crystal & space group & functional & remark & formation enthalpy [eV/atom] \\
\hline
Hf$_{2}$MoN$_{3}$ & P-3m1, no. 164 & DFT (LDA) & doubtful: it includes the strain energy of another functional's geometry & -1.58 \\